Calculated properties

tetragonal ZrNbN [P4/nmm, tetragonal] by DFT (r2SCAN) => formation enthalpy -1.26 eV/atom